Simulation summary

Crystal & Space group & Case & Method & Density of states N(E) averaged over approximately EF ± 0.4 eV [states/eV per atom] \\
\hline
intermetallic TaRuPtPd & Pmmm & neutral Pd on the Pt site, 32-atom cell & r2SCAN+SOC & 0.564 \\